CaSiN₂ (No. 19) by an optimally tuned hybrid (PBE-based) → computed lowest direct band gap minus fundamental band gap from the optimally tuned hybrid 0.14 eV, tuned short-range Fock exchange fraction α 24.9 %, spatial spread of the Wannier orbital on which the hybrid functional is tuned 1.61 Å²
rock-salt ScAs (Fm-3m) by the RPA on formation and cohesion (on PBEsol's orbitals) (remark: from grey As) → formation energy in the random phase approximation -1.47 eV atom⁻¹; vs experiment: formation enthalpy -1.413 eV/atom (NaCl type, 298 K)
BaV2F6 (P63/mmc) by r2SCAN+U → total magnetic moment per atom 0.0 μB per atom
CuBa₂F₆ (No. 64) by PBEsol → heat of formation -3.1 eV atom⁻¹
AcOCl (P4/nmm) by r2SCAN+rVV10 → hole effective mass in the heaviest direction 14.15 m₀, m*_DOS,h 12.65 m₀, splitting between the top two valence bands at the VBM 0.40 eV, minimum VB1–VB2 splitting over states near the VBM 0.00 eV
MgB2O4 (I-4) by r²SCAN → density 3.16 g/cm3, E_coh 6.35 eV atom⁻¹
MoS₂ (No. 216) by PBE → heat of formation -0.6 eV atom⁻¹; vs experiment: MoS2 (P63/mmc): formation enthalpy -0.951 eV/atom (298 K, crystalline, fluorine bomb calorimetry)
KBS2 (C2/c) by r2SCAN+rVV10 → heat of formation -1.0 eV atom⁻¹
NaCa2Pt2 (Immm) by r²SCAN → density 7.20 g/cm3, decomposition energy (negative if stable) 60 meV/atom, E_coh 4.04 eV atom⁻¹, electronic density of states at the Fermi level N(E_F) 0.29 per eV per atom
β-BaB₄O₇ by r²SCAN → heat of formation -2.8 eV atom⁻¹
ZrYNaS₄ (No. 74) by r²SCAN → heat of formation -2.0 eV atom⁻¹
Ni₂BaSiP₃ (No. 131) by r²SCAN → average volume per atom 18 A^3/atom
CoMnTi (No. 74) by r²SCAN → density 6.62 g/cm3, decomposition energy (negative if stable) 41 meV/atom, E_coh 4.47 eV atom⁻¹, electronic density of states at the Fermi level N(E_F) 0.54 per eV per atom
NiMnLiSi (No. 216), transition: Curie by r2SCAN linear response, mean field → Curie temperature T_C in the mean-field approximation (linear-response method) 1664 K
SnPdY (No. 189) by r²SCAN → density 8.01 g/cm3, decomposition energy (negative if stable) 6 meV/atom, E_coh 4.81 eV atom⁻¹, electronic density of states at the Fermi level N(E_F) 0.34 per eV per atom
Al₂MgSe₄ (No. 164) by HSEsol → total magnetic moment per atom 0.0 μB per atom
double perovskite Sr2FeIrO6 (C2/m) by r²SCAN → total magnetic moment per atom 0.7 μB per atom
AgCs₂Cl₄ (No. 123) by r2SCAN+rVV10 → heat of formation -1.6 eV atom⁻¹
NiAuF6 (P-1) by r2SCAN+U → heat of formation -1.4 eV atom⁻¹
Th3O4NH (P3m1) by r²SCAN → total magnetic moment per atom 0.0 μB per atom
Ru₂Li₃F₁₂ (No. 35) by r2SCAN+rVV10 → total magnetic moment per atom 0.3 μB per atom
HgAl2Te4 (I-4) by an optimally tuned hybrid (PBE-based) → tuned short-range Fock exchange fraction α 31.8 %, spatial spread of the Wannier orbital on which the hybrid functional is tuned 4.11 Å²
BiNa₃O₃ (No. 160) by PBE → total magnetic moment per atom 0.0 μB per atom
NH₄HPI₃ (No. 2) by r2SCAN+D4 → density 3.33 g/cm3, decomposition energy (negative if stable) 28 meV/atom